{"compound": "monoclinic As2Te3", "system": "titanium-for-arsenic substitution, on the 4i site with 6 Te neighbours at a mean 2.87 Å", "method": "hybrid DFT (HSE06)", "remark": "a further charge may be stable; this method missed its lab check", "most positive stable charge state [e]": 1, "minimum stable charge q_min [e]": 0.00}